| Compound | Symmetry | System | Method | Remark | Result |
|---|---|---|---|---|---|
| NH2/H-terminated Si(100)-(2×1) (one of each per dimer, all NH2 on the same side of the dimer row) | - | band of the antisymmetric N-H stretch of NH2 bonded to Hf and Si (one mode per cell) at the reacting site after the step N-H* + HfCl4 → N-HfCl3* + HCl, cell area 1.2 nm² | PBEsol | the product may have lower forms | harmonic wavenumber 3400 cm-1 |
| alpha-quartz SiO2 | P3221 | interstitial O next to interstitial O, charge 0, C1 symmetry, local vibrational mode: the only one, mainly a stretch of O-O | r2SCAN | its lab check passed, but had no case like this | harmonic wavenumber 1614 cm-1; harmonic wavenumber (¹⁸O in place of ¹⁶O at both of the defect's O) 1522 cm-1 |